DFT results

r2SCAN+rVV10 gives the reaction Nb-O + H2O → Nb-OH + H-O of one molecule with one Nb-O bond in amorphous Nb$_2$O$_5$ network (at one 1.91 Å bond picked as typical, with the attacked Nb bonded to 5 O, and the leaving O to 2 Nb at an angle of 151° to the bond, with the molecule beside it, before it reacts) (remark: a learned potential made the glass; other bonds change too) a Bader atomic charge Q of the attacked niobium centre of 2.72 e, a Bader charge on the leaving O atom of -1.18 e, a q$_{Bader}$(O of the molecule) of -1.32 e and a net Bader charge on the transferring H of 0.66 e.